Relaxed structures from a DFT study of CO adsorbed on bare TiC(100)

They can include metastable forms and reference structures, such as a clean host or a free molecule. Learned potentials proposed many of the starting structures, and made any amorphous part.

A slab (C53OTi52), relaxed in rev-vdW-DF2 with the first 52 atoms held:
106
Lattice="11.0101 0 0 0 11.0101 0 0 0 23.988" pbc="T T F"
C 0 0 4.997
Ti 2.117 0.424 4.997
C 4.235 0.847 4.997
Ti 6.352 1.27 4.997
C 8.469 1.694 4.997
Ti 10.587 2.117 4.997
C 1.694 2.541 4.997
Ti 3.811 2.965 4.997
C 5.928 3.387 4.997
Ti 8.046 3.811 4.997
C 10.163 4.235 4.997
Ti 1.27 4.658 4.997
C 3.387 5.082 4.997
Ti 5.505 5.505 4.997
C 7.622 5.928 4.997
Ti 9.74 6.352 4.997
C 0.847 6.776 4.997
Ti 2.965 7.199 4.997
C 5.082 7.622 4.997
Ti 7.199 8.046 4.997
C 9.316 8.469 4.997
Ti 0.424 8.893 4.997
C 2.541 9.316 4.997
Ti 4.658 9.74 4.997
C 6.776 10.163 4.997
Ti 8.893 10.587 4.997
Ti 0 0 7.156
C 2.117 0.424 7.156
Ti 4.235 0.847 7.156
C 6.352 1.27 7.156
Ti 8.469 1.694 7.156
C 10.587 2.117 7.156
Ti 1.694 2.541 7.156
C 3.811 2.965 7.156
Ti 5.928 3.387 7.156
C 8.046 3.811 7.156
Ti 10.163 4.235 7.156
C 1.27 4.658 7.156
Ti 3.387 5.082 7.156
C 5.505 5.505 7.156
Ti 7.622 5.928 7.156
C 9.74 6.352 7.156
Ti 0.847 6.776 7.156
C 2.965 7.199 7.156
Ti 5.082 7.622 7.156
C 7.199 8.046 7.156
Ti 9.316 8.469 7.156
C 0.424 8.893 7.156
Ti 2.541 9.316 7.156
C 4.658 9.74 7.156
Ti 6.776 10.163 7.156
C 8.893 10.587 7.156
Ti 2.119 0.428 9.297
C 4.237 0.849 9.311
Ti 6.351 1.274 9.286
C 8.467 1.696 9.311
Ti 10.583 2.128 9.281
C 1.695 2.545 9.313
Ti 3.814 2.966 9.286
C 5.928 3.388 9.309
Ti 8.043 3.81 9.286
C 10.162 4.23 9.313
Ti 1.274 4.647 9.281
C 3.389 5.08 9.311
Ti 5.506 5.502 9.286
C 7.62 5.927 9.311
Ti 9.738 6.348 9.297
C 0.845 6.781 9.336
Ti 2.968 7.197 9.297
C 5.086 7.622 9.313
Ti 7.188 8.042 9.281
C 9.322 8.471 9.336
Ti 0.424 8.893 9.267
C 2.535 9.315 9.336
Ti 4.669 9.743 9.281
C 6.771 10.164 9.313
Ti 8.889 10.588 9.297
C 0.002 11.004 9.336
Ti 10.993 0.091 11.389
Ti 4.241 0.86 11.387
Ti 8.457 1.7 11.387
Ti 1.704 2.547 11.389
Ti 5.928 3.388 11.39
Ti 10.153 4.229 11.389
Ti 3.4 5.075 11.387
Ti 7.616 5.916 11.387
Ti 0.864 6.684 11.389
Ti 5.088 7.612 11.389
Ti 9.225 8.452 11.389
Ti 2.632 9.333 11.388
Ti 6.769 10.173 11.389
C 2.131 0.444 11.493
C 6.35 1.275 11.497
C 10.586 2.118 11.501
C 3.816 2.966 11.497
C 8.041 3.809 11.497
C 1.271 4.658 11.501
C 5.507 5.5 11.497
C 9.726 6.331 11.492
C 2.985 7.185 11.492
C 7.198 8.045 11.5
C 4.659 9.74 11.501
C 8.872 10.6 11.492
C 0.423 8.893 11.699
C 0.425 8.893 13.02
O 0.425 8.893 14.204

A slab (C53OTi52), relaxed in vdW-DF2 with the first 52 atoms held:
106
Lattice="11.2415 0 0 0 11.2415 0 0 0 24.492" pbc="T T F"
C 0 0 5.103
Ti 2.161 0.433 5.103
C 4.324 0.864 5.103
Ti 6.485 1.297 5.103
C 8.647 1.73 5.103
Ti 10.809 2.161 5.103
C 1.73 2.594 5.103
Ti 3.891 3.027 5.103
C 6.053 3.459 5.103
Ti 8.215 3.891 5.103
C 10.376 4.324 5.103
Ti 1.297 4.755 5.103
C 3.459 5.188 5.103
Ti 5.621 5.621 5.103
C 7.782 6.053 5.103
Ti 9.945 6.485 5.103
C 0.864 6.918 5.103
Ti 3.027 7.351 5.103
C 5.188 7.782 5.103
Ti 7.351 8.215 5.103
C 9.512 8.647 5.103
Ti 0.433 9.079 5.103
C 2.594 9.512 5.103
Ti 4.755 9.945 5.103
C 6.918 10.376 5.103
Ti 9.079 10.809 5.103
Ti 0 0 7.307
C 2.161 0.433 7.307
Ti 4.324 0.864 7.307
C 6.485 1.297 7.307
Ti 8.647 1.73 7.307
C 10.809 2.161 7.307
Ti 1.73 2.594 7.307
C 3.891 3.027 7.307
Ti 6.053 3.459 7.307
C 8.215 3.891 7.307
Ti 10.376 4.324 7.307
C 1.297 4.755 7.307
Ti 3.459 5.188 7.307
C 5.621 5.621 7.307
Ti 7.782 6.053 7.307
C 9.945 6.485 7.307
Ti 0.864 6.918 7.307
C 3.027 7.351 7.307
Ti 5.188 7.782 7.307
C 7.351 8.215 7.307
Ti 9.512 8.647 7.307
C 0.433 9.079 7.307
Ti 2.594 9.512 7.307
C 4.755 9.945 7.307
Ti 6.918 10.376 7.307
C 9.079 10.809 7.307
Ti 0.432 9.08 9.423
Ti 2.161 0.434 9.497
C 4.326 0.867 9.508
Ti 6.483 1.301 9.477
C 8.645 1.732 9.508
Ti 10.804 2.175 9.471
C 1.729 2.602 9.511
Ti 3.895 3.029 9.477
C 6.053 3.459 9.505
Ti 8.211 3.889 9.477
C 10.377 4.316 9.511
Ti 1.302 4.742 9.471
C 3.461 5.186 9.508
Ti 5.623 5.617 9.477
C 7.78 6.051 9.508
Ti 9.945 6.484 9.498
C 0.862 6.93 9.541
Ti 3.028 7.351 9.497
C 5.196 7.783 9.511
Ti 7.337 8.21 9.471
C 9.524 8.649 9.541
C 2.582 9.51 9.541
Ti 4.769 9.949 9.471
C 6.91 10.377 9.511
Ti 9.078 10.809 9.497
C 0.002 11.229 9.541
Ti 11.221 0.107 11.632
Ti 4.33 0.884 11.617
Ti 8.628 1.736 11.617
Ti 1.745 2.603 11.621
Ti 6.053 3.459 11.619
Ti 10.362 4.315 11.621
Ti 3.478 5.182 11.617
Ti 7.776 6.034 11.617
Ti 0.884 6.811 11.632
Ti 5.197 7.767 11.62
Ti 9.405 8.627 11.632
Ti 2.701 9.532 11.632
Ti 6.909 10.392 11.621
C 2.176 0.458 11.717
C 6.482 1.301 11.725
C 10.809 2.154 11.734
C 3.896 3.03 11.725
C 8.211 3.888 11.725
C 1.297 4.764 11.734
C 5.624 5.616 11.725
C 9.931 6.46 11.717
C 3.052 7.337 11.717
C 7.358 8.215 11.734
C 4.748 9.944 11.734
C 9.054 10.823 11.717
C 0.432 9.08 12.099
C 0.434 9.08 13.412
O 0.434 9.08 14.6

A slab (C53OTi52), relaxed in RPBE with the first 52 atoms held:
106
Lattice="11.1137 0 0 0 11.1137 0 0 0 24.2136" pbc="T T F"
C 0 0 5.045
Ti 2.137 0.428 5.045
C 4.275 0.855 5.045
Ti 6.412 1.282 5.045
C 8.548 1.71 5.045
Ti 10.686 2.137 5.045
C 1.71 2.565 5.045
Ti 3.847 2.992 5.045
C 5.984 3.419 5.045
Ti 8.122 3.847 5.045
C 10.258 4.275 5.045
Ti 1.282 4.702 5.045
C 3.419 5.129 5.045
Ti 5.557 5.557 5.045
C 7.694 5.984 5.045
Ti 9.832 6.412 5.045
C 0.855 6.839 5.045
Ti 2.992 7.267 5.045
C 5.129 7.694 5.045
Ti 7.267 8.122 5.045
C 9.404 8.548 5.045
Ti 0.428 8.976 5.045
C 2.565 9.404 5.045
Ti 4.702 9.832 5.045
C 6.839 10.258 5.045
Ti 8.976 10.686 5.045
Ti 0 0 7.224
C 2.137 0.428 7.224
Ti 4.275 0.855 7.224
C 6.412 1.282 7.224
Ti 8.548 1.71 7.224
C 10.686 2.137 7.224
Ti 1.71 2.565 7.224
C 3.847 2.992 7.224
Ti 5.984 3.419 7.224
C 8.122 3.847 7.224
Ti 10.258 4.275 7.224
C 1.282 4.702 7.224
Ti 3.419 5.129 7.224
C 5.557 5.557 7.224
Ti 7.694 5.984 7.224
C 9.832 6.412 7.224
Ti 0.855 6.839 7.224
C 2.992 7.267 7.224
Ti 5.129 7.694 7.224
C 7.267 8.122 7.224
Ti 9.404 8.548 7.224
C 0.428 8.976 7.224
Ti 2.565 9.404 7.224
C 4.702 9.832 7.224
Ti 6.839 10.258 7.224
C 8.976 10.686 7.224
Ti 0.427 8.976 9.332
Ti 2.138 0.43 9.387
C 4.277 0.857 9.398
Ti 6.41 1.286 9.372
C 8.547 1.712 9.398
Ti 10.682 2.149 9.367
C 1.71 2.571 9.401
Ti 3.85 2.994 9.372
C 5.984 3.42 9.395
Ti 8.118 3.845 9.372
C 10.259 4.268 9.401
Ti 1.286 4.69 9.368
C 3.421 5.127 9.398
Ti 5.559 5.553 9.372
C 7.692 5.982 9.398
Ti 9.831 6.409 9.387
C 0.852 6.849 9.428
Ti 2.994 7.266 9.387
C 5.135 7.694 9.401
Ti 7.255 8.117 9.367
C 9.414 8.551 9.428
C 2.554 9.401 9.428
Ti 4.714 9.835 9.368
C 6.833 10.259 9.401
Ti 8.974 10.687 9.387
C 0.002 11.103 9.428
Ti 11.095 0.098 11.5
Ti 4.281 0.87 11.489
Ti 8.534 1.716 11.489
Ti 1.722 2.572 11.492
Ti 5.984 3.42 11.491
Ti 10.246 4.268 11.492
Ti 3.435 5.123 11.489
Ti 7.688 5.969 11.489
Ti 0.873 6.741 11.5
Ti 5.136 7.682 11.491
Ti 9.306 8.531 11.5
Ti 2.663 9.422 11.499
Ti 6.832 10.271 11.492
C 2.152 0.452 11.602
C 6.409 1.287 11.608
C 10.686 2.133 11.615
C 3.852 2.994 11.608
C 8.117 3.845 11.608
C 1.282 4.706 11.615
C 5.559 5.552 11.608
C 9.817 6.388 11.601
C 3.016 7.252 11.601
C 7.271 8.121 11.615
C 4.698 9.831 11.615
C 8.952 10.701 11.601
C 0.427 8.976 11.937
C 0.429 8.977 13.262
O 0.429 8.977 14.45
